Computed values

We ran HSE06+D3 on a sheet of WMo2S4Te2 in Cm (1 layer) and found that its E_vac − E_VBM is 5.61 eV.
We ran r2SCAN+rVV10 on a (11-20) slab of VMnRbCl6 in No. 149 (12.6 Å film) and found that its E_vac − E_VBM is 6.32 eV.
We ran r2SCAN+D3(BJ) on an ultrathin sheet of ordered Zr0.5Ti0.5I2 in No. 8 (1 layer) and found that its E_vac − E_VBM is 4.31 eV.
We ran DFT-LDA on the (101) surface of InSb in P42/mnm (12.0 Å film) and found that its E_vac − E_VBM is 4.85 eV. Experimentally, InSb (F-43m) has an ionisation energy of 4.8 eV (photoemission threshold).
We ran r2SCAN meta-GGA on a (0 1 0) slab of GaCd2CuS4 in No. 8 (5.8 Å film) and found that its E_vac − E_VBM is 5.06 eV.
We ran GGA-PBEsol on a (0 1 0) slab of In2Sr3As4 in No. 12 (8.7 Å film) and found that its E_vac − E_VBM is 3.79 eV.
We ran N12-SX on a (1 0 0) slab of ordered Cd0.8Zn0.2Te in No. 82 (5.1 Å film) and found that its E_vac − E_VBM is 5.60 eV.
When a (0 1 0) slab of CaAl2O4 (monocalcium aluminate) in No. 11 (5.7 Å film) is calculated with GGA-PBEsol, the E_vac − E_VBM is 5.47 eV.
When a (1 0 1) slab of Ga2Ca3O6 in No. 139 (3.7 Å film) is calculated with HSE06 hybrid DFT, the E_vac − E_VBM is 6.55 eV.
When an ultrathin sheet of SnHf2S5Se in No. 8 (2 layers) is calculated with TPSS (remark: doubtful), the E_vac − E_VBM is 6.33 eV.
We ran LAK on a sheet of La2SnI2 in P-3m1 (2 layers) and found that its E_vac − E_VBM is 4.55 eV.
When the (100) surface of Ag2HgGeSe4 in I-42m (11.8 Å film) is calculated with GGA-PBEsol, the E_vac − E_VBM is 5.87 eV.
When the (100) surface of InMnF3 in Ama2 (4.1 Å film) is calculated with r2SCAN+rVV10 (remark: not the ground state), the E_vac − E_VBM is 5.71 eV.
We ran HSE12s on the (10-10) surface of Cd6S2Se3Te in P31m (19.3 Å film) and found that its E_vac − E_VBM is 6.29 eV.
When a (1 0 0) slab of Cd5OS4 in No. 119 (4.1 Å film) is calculated with r2SCAN meta-GGA (remark: doubtful: the cells may differ in a second way, such as a distortion that only some of them made, so their differences needn't come from the stated change), the E_vac − E_VBM is 5.91 eV.
When an ultrathin sheet of SbSeCl in No. 156 (1 layer) is calculated with r2SCAN meta-GGA (remark: doubtful), the E_vac − E_VBM is 5.99 eV.